Computed values

When an isolated Ca⁰–Sn⁰ atom pair (head-on approach along the lowest potential curve found, at the stated c.m. energy) is calculated with scalar-relativistic LDA (remark: not checked against measurements), the minimum approach distance at an energy of 1 eV is 2.154 Å, the minimum approach distance at an energy of 3 eV is 1.984 Å, the minimum approach distance at an energy of 10 eV is 1.701 Å, the minimum approach distance at an energy of 30 eV is 1.427 Å, the minimum approach distance at an energy of 100 eV is 1.119 Å and the minimum approach distance at an energy of 300 eV is 0.841 Å. We ran scalar-relativistic MP2 on an isolated V⁰–Y⁰ atom pair (head-on approach along the lowest potential curve found, at the stated c.m. energy) (remark: not checked against measurements; far from CCSD(T), as second order isn't enough) and found that its minimum approach distance at an energy of 3 eV is 1.592 Å, its minimum approach distance at an energy of 10 eV is 1.449 Å and its minimum approach distance at an energy of 30 eV is 1.267 Å. When a single gas-phase pair of neutral F atoms (head-on approach along the lowest potential curve found, at the stated c.m. energy) is calculated with scalar-relativistic MP2 (remark: not checked against measurements; less sure, as one determinant describes the pair poorly), the minimum approach distance at an energy of 300 eV is 0.4479 Å. When an isolated pair of neutral Mg and Cs atoms (lowest electronic state found, head-on collision, by centre-of-mass energy) is calculated with scalar-relativistic MP2 (remark: not checked against measurements), the minimum approach distance at an energy of 1 eV is 2.905 Å, the minimum approach distance at an energy of 3 eV is 2.367 Å, the minimum approach distance at an energy of 10 eV is 1.833 Å, the minimum approach distance at an energy of 30 eV is 1.452 Å, the minimum approach distance at an energy of 100 eV is 1.065 Å and the minimum approach distance at an energy of 300 eV is 0.790 Å. We ran scalar-relativistic Hartree-Fock on an isolated S⁰–Nb⁰ atom pair (head-on approach along the lowest potential curve found, at the stated c.m. energy) (remark: not checked against measurements) and found that its minimum approach distance at an energy of 1000 eV is 0.536 Å and its minimum approach distance at an energy of 3000 eV is 0.3642 Å. When an isolated Mo⁰–Tl⁰ atom pair (head-on approach along the lowest potential curve found, at the stated c.m. energy) is calculated with scalar-relativistic PBE0 (remark: not checked against measurements; lacks spin-orbit coupling, which matters here), the minimum approach distance at an energy of 1 eV is 2.249 Å, the minimum approach distance at an energy of 3 eV is 2.082 Å, the minimum approach distance at an energy of 10 eV is 1.826 Å, the minimum approach distance at an energy of 30 eV is 1.557 Å and the minimum approach distance at an energy of 100 eV is 1.248 Å. When an isolated Cs⁰–Re⁰ atom pair (head-on approach along the lowest potential curve found, at the stated c.m. energy) is calculated with scalar-relativistic ωB97M-V (remark: not checked against measurements; lacks spin-orbit coupling, which matters here), the minimum approach distance at an energy of 1 eV is 2.435 Å, the minimum approach distance at an energy of 3 eV is 2.144 Å, the minimum approach distance at an energy of 10 eV is 1.836 Å, the minimum approach distance at an energy of 30 eV is 1.577 Å and the minimum approach distance at an energy of 100 eV is 1.282 Å. We ran scalar-relativistic Hartree-Fock on an isolated Be⁰–As⁰ atom pair (head-on approach along the lowest potential curve found, at the stated c.m. energy) (remark: not checked against measurements) and found that its minimum approach distance at an energy of 1 eV is 1.714 Å, its minimum approach distance at an energy of 3 eV is 1.572 Å, its minimum approach distance at an energy of 10 eV is 1.301 Å, its minimum approach distance at an energy of 30 eV is 1.007 Å, its minimum approach distance at an energy of 100 eV is 0.712 Å and its minimum approach distance at an energy of 300 eV is 0.507 Å. When an isolated P⁰–Pb⁰ atom pair (head-on approach along the lowest potential curve found, at the stated c.m. energy) is calculated with scalar-relativistic LDA (remark: not checked against measurements), the minimum approach distance at an energy of 300 eV is 0.842 Å, the minimum approach distance at an energy of 1000 eV is 0.602 Å and the minimum approach distance at an energy of 3000 eV is 0.4195 Å. When an isolated Ba⁰–Pt⁰ atom pair (head-on approach along the lowest potential curve found, at the stated c.m. energy) is calculated with scalar-relativistic PBE0 (remark: not checked against measurements), the minimum approach distance at an energy of 300 eV is 1.026 Å, the minimum approach distance at an energy of 1000 eV is 0.775 Å and the minimum approach distance at an energy of 3000 eV is 0.571 Å. We ran scalar-relativistic PBE0 on an isolated Co⁰–Mo⁰ atom pair (head-on approach along the lowest potential curve found, at the stated c.m. energy) (remark: not checked against measurements) and found that its minimum approach distance at an energy of 1000 eV is 0.599 Å and its minimum approach distance at an energy of 3000 eV is 0.4199 Å. We ran scalar-relativistic LDA on an isolated pair of neutral P and Kr atoms (lowest electronic state found, head-on collision, by centre-of-mass energy) (remark: not checked against measurements) and found that its minimum approach distance at an energy of 1000 eV is 0.516 Å and its minimum approach distance at an energy of 3000 eV is 0.3389 Å.